With LDA, we obtain for polar orthorhombic Hf0.75Zr0.25O2 (space group Pca2₁) (zero stress, single Hf24Zr8O64 SQS cell, homogeneous polarization switching with polar and spacer layers interchanged) (remark: not checked against measurements) a half of the polarisation reversal 2P_s along the c-axis of 56.7 μC/cm2.
With LDA, we obtain for wurtzite Al0.67Sc0.33N in which Mg replaces 8.33% of the cations and O replaces 8.33% of the anions (zero stress, single Al28Sc16Mg4N44O4 SQS, homogeneous polarization switching via the nonpolar h-BN-like phase) a half of the polarisation reversal 2P_s along the c-axis of 96.5 μC/cm2.
With LDA, we obtain for Ga-doped wurtzite Al0.75Sc0.25N with Ga on 16.7% of cation sites (ε = +1% (biaxial), (0001) film, Al28Sc12Ga8N48 SQS supercell, collective wurtzite-to-wurtzite inversion via the layered-hexagonal geometry) a half of the polarisation reversal 2P_s along the c-axis of 113.4 μC/cm2.
Calculations on wurtzite Ga0.75Sc0.25N with Gd on 2.08% of the cation sites (stress-free, one quasi-random Ga35Sc12GdN48 cell, uniform polarization reversal through the layered hexagonal structure) with PBEsol yield a half of the polarisation reversal 2P_s along the c-axis of 120.0 μC/cm2.